DFT results

| Formula | Symmetry | Case | Theory | Result |
|---|---|---|---|---|
| SnHfSSe<sub>3</sub> | Pm | same cell size and shape as SnTiSSe<sub>3</sub> | rVV10 | density of states within about 0.2 eV of the Fermi energy 0.227 states/eV per atom; Hill-averaged shear modulus G<sub>H</sub> 18.74 GPa; Young's modulus E in the Hill approximation 49.40 GPa; Poisson's ratio (Voigt–Reuss–Hill average) 0.318 |
| Co2FeNiS6 | R3 | +1.5% uniaxial strain along [0001], other dimensions held | LDA | density of states within about 0.2 eV of the Fermi energy 0.459 states/eV per atom |